First-principles data

1. intermetallic TiNiPd₂Pt₂ (Pmc2₁, orthorhombic): r2SCAN Ti 3d orbital occupancy per atom 2.7, band center ε_3d − EF of occupied Ti states -3.01 eV, Ni 3d orbital occupancy per atom 8.8, band center ε_3d − EF of occupied Ni states -1.84 eV, Pd 4d orbital occupancy per atom 9.3, band center ε_4d − EF of occupied Pd states -3.01 eV
2. thorium molybdenum nitride (Th₃MoN₆) (Cmc2₁, orthorhombic): r2SCAN N 2p orbital occupancy per atom 3.9, mean energy of the filled nitrogen 2p states measured from the valence band edge -2.06 eV
3. intermetallic CaLaPdPt (F4̄3m, cubic): r2SCAN La 5d orbital occupancy per atom 2.3, band center ε_5d − EF of occupied La states -2.71 eV, La 4f orbital occupancy per atom 0.2, band center ε_4f − EF of occupied La states -2.57 eV, Pd 4d orbital occupancy per atom 9.4, band center ε_4d − EF of occupied Pd states -3.03 eV
4. La5Ru2Sb (I4/mcm): r2SCAN La 5d orbital occupancy per atom 2.1, band center ε_5d − EF of occupied La states -1.95 eV, La 4f orbital occupancy per atom 0.2, band center ε_4f − EF of occupied La states -1.52 eV, Ru 4d orbital occupancy per atom 7.4, band center ε_4d − EF of occupied Ru states -1.93 eV
5. silver gold antimonide (AgAu₄Sb) (Cmmm, orthorhombic): r2SCAN Sb 5p orbital occupancy per atom 3.4, band center ε_5p − EF of occupied Sb states -4.48 eV
6. Cs₂MgI₂Br₂ (I4/mmm, tetragonal): r2SCAN+rVV10 Cs 5p orbital occupancy per atom 6.0, mean energy of the filled cesium 5p states measured from the valence band edge -7.39 eV, I 5p orbital occupancy per atom 5.7, mean energy of the filled iodine 5p states measured from the valence band edge -1.34 eV, Br 4p orbital occupancy per atom 5.8, mean energy of the filled bromine 4p states measured from the valence band edge -1.48 eV
7. lanthanum cobalt rhodium arsenide (La₂CoRh₃As₄) (P4̄m2, tetragonal): r2SCAN Rh 4d orbital occupancy per atom 8.3, band center ε_4d − EF of occupied Rh states -2.87 eV, As 4s orbital occupancy per atom 1.5, band center ε_4s − EF of occupied As states -11.79 eV, As 4p orbital occupancy per atom 3.5, band center ε_4p − EF of occupied As states -4.11 eV
8. Sr2ZrIrO6 (I4/m): r2SCAN Zr 4d orbital occupancy per atom 2.0, band center ε_4d − EF of occupied Zr states -4.87 eV, Ir 5d orbital occupancy per atom 6.7, band center ε_5d − EF of occupied Ir states -3.71 eV, O 2p orbital occupancy per atom 5.1, band center ε_2p − EF of occupied O states -4.12 eV